Calculated properties

With r2SCAN+rVV10, we obtain for Hf(0001) on Hf-ended SrHfO3(010) (orthorhombic perovskite structure) an interfacial separation of 1.45 Å.

Calculations on the ThO2 (111)–Ir (001) interface with r2SCAN+rVV10 yield an interfacial separation of 1.69 Å.

With r2SCAN+rVV10, we obtain for the SnO2 (100)–Ni (001) interface an interfacial separation of 1.34 Å.

With r2SCAN+rVV10, we obtain for the rutile-structured TiO2 (110)–Mo (110) interface an interfacial separation of 1.37 Å.

With r2SCAN+rVV10, we obtain for Ta(110) on TiO2(100) (rutile structure) an interfacial separation of 1.36 Å.

Calculations on the LiTaO3 (10−10)–Ni (001) interface with r2SCAN+rVV10 yield an interfacial separation of 1.85 Å.

With r2SCAN+rVV10, we obtain for the polar orthorhombic hafnia-structured HfO2 (100)–V (110) interface an interfacial separation of 1.32 Å.

Calculations on the NaTaO3 (010)–TiN (001) interface with r2SCAN+rVV10 yield an interfacial separation of 2.13 Å.

With r2SCAN+rVV10, we obtain for Hf(0001) on BeO(10−10) (wurtzite structure) an interfacial separation of 2.23 Å.

With r2SCAN+rVV10, we obtain for the AlF3 (01−12)–Al3Sc (111) interface an interfacial separation of 1.87 Å.

With r2SCAN+rVV10, we obtain for the corundum-structured Al2O3 (0001)–Rh (111) interface an interfacial separation of 2.17 Å.

Calculations on the LiF (110)–Zr (0001) interface with r2SCAN+rVV10 yield an interfacial separation of 2.48 Å.